When a 2D sheet of Pb2Sn2SO3 is calculated with HSE06@PBE, the ionisation energy is 5.1 eV.